* gas-phase dipolar dissociation e⁻ + NbI → Nb⁺ + I⁻ + e⁻: ωB97M-V//ωB97X-D3(BJ) (remark: not checked against measurements; an atom's spin-orbit lowering may be too small) thermodynamic threshold (T = 0 K) 6.76 eV
* gas-phase reaction e + NiCl → Ni⁺ + Cl + 2e: B2GP-PLYP-D3(BJ)//ωB97X-D3(BJ) (remark: not checked against measurements; the double hybrid and the other functionals disagree; spin-contaminated; an electronic state is unsure) thermodynamic threshold (T = 0 K) 10.47 eV
* the gas-phase dissociative ionization e⁻ + BOF2 → BOF + F⁺ + 2 e⁻: r2SCAN-D4//ωB97X-D3(BJ) (remark: not checked against measurements) thermodynamic threshold (T = 0 K) 20.86 eV
* the gas-phase dissociative ionization e⁻ + Ti(NH2)(NMe2) → Ti(NMe2)⁺ + NH2 + 2 e⁻: r2SCAN-D4//ωB97X-D3(BJ) (remark: not checked against measurements; a structure keeps a stray imaginary mode) thermodynamic threshold (T = 0 K) 9.87 eV
* the gas-phase dissociative electron attachment e⁻ + CoCl(CO)2 → Co(CO)2⁻ + Cl: B2GP-PLYP-D3(BJ)//ωB97X-D3(BJ) (remark: not checked against measurements; a ground state's spin is unsure) thermodynamic threshold (T = 0 K) 3.42 eV
* gas-phase dissociative electron attachment e⁻ + SiCl4(NHMe2) → SiCl4⁻ + HNMe2: r2SCAN-D4//ωB97X-D3(BJ) (remark: not checked against measurements) thermodynamic threshold (T = 0 K) -0.69 eV
* gas-phase ion-pair formation e⁻ + RhMe3 → RhMe2⁺ + CH3⁻ + e⁻: r2SCAN-D4//ωB97X-D3(BJ) (remark: not checked against measurements; a ground state's spin is unsure) thermodynamic threshold (T = 0 K) 10.41 eV
* dissociative electron capture by gaseous NbI4 to give NbI3 + I⁻: r2SCAN-D4//ωB97X-D3(BJ) (remark: not checked against measurements) thermodynamic threshold (T = 0 K) -0.11 eV